DFT results

Compound; Case; Theory; Remark; Result
bare Pt(111); ordered monolayer of the carboxylic acid C19H38O2 (R-COOH → RCOO* + ½ H2, R = octadecyl); rev-vdW-DF2; this kind of calculation missed its lab check; optimal packing density among 3.75, 4.28 and 5 (lowest energy per molecule) 4.28 molecules/nm²
InGaZnO4 (amorphous, low density, 5.24 g/cm³); "O atom (bonded to 2 In and 1 Ga; 3.48 Å from the defect) at interstitial H (charge -1; as a hydroxyl; nearest metals Zn at 2.6 Å, In at 2.7 Å, Ga at 3.4 Å, Ga at 3.5 Å and Zn at 3.6 Å)"; r²SCAN; "not checked against measurements; a learned potential made the glass; metals trap two of the electrons, and in HSE06 such forms are almost never as stable as charge +1; includes a lasting rearrangement of the glass; without the cell's charged background, about 0.2 eV higher per unit of positive charge; with the core hole its sign may differ"; "O 1s binding energy shift in the initial-state approximation, relative to the O mean in the pristine film 0.08 eV; O 1s binding energy shift in the initial-state approximation, relative to the same atom without the defect 0.20 eV"
(010) surface of fluorinated β-Ga2O3, 11.6 F atoms/nm²; ligand transfer F* + PCl3 → Cl* + PFCl2, which hands Cl to a top Ga atom (originally bonded to 3 F and 2 O), 1.37 nm^2 surface supercell; transition-state theory on RPBE//r²SCAN+rVV10; "r2SCAN+rVV10 missed its lab check on barriers; the surface is metastable, as it has a lower form"; "log10 of the reaction rate per free site (s⁻¹) from the gas at 1 Torr and 150 °C -12.7; log10 of the reaction rate per free site (s⁻¹) from the gas at 1 Torr and 250 °C -10.1; log10 of the reaction rate per free site (s⁻¹) from the gas at 1 Torr and 350 °C -8.3"
amorphous ternary oxide containing gallium and zinc in a mole ratio of 2 to 1; "Zn atom (bonded to 4 O; 2.58 Å from the defect) at interstitial H (charge -1; as a hydroxyl; nearest metals Ga at 2.5 Å, Zn at 2.6 Å, Ga at 2.7 Å, Zn at 2.7 Å and Zn at 2.9 Å)"; HSE06 on r²SCAN geometries; "such values missed their lab check; a learned potential made the glass; metals trap two of the electrons; includes a lasting rearrangement of the glass"; C_Q(⁶⁷Zn) -10.8 MHz